Q: What does r2SCAN give for RhSbS [#31] (+0.75% [100] uniaxial strain)?
A: The mean atomic volume is 19.3 Å3/atom.

Task: estimate the r2SCAN result for Nb4Mn3Fe [#47].
Answer: calculated band gap 0.00 eV

Task: estimate the TM result for NbTaCo10 [P312] (at 1.5 GPa).
Answer: magnetic moment 1.00 μ_B/atom

Task: estimate the PBEsol+SOC result for Ca2MnO3 [#71].
Answer: maximum spin magnetic moment on a single atom 4.356 Bohr magnetons and max. abs. orbital moment on a single atom 0.001 Bohr magnetons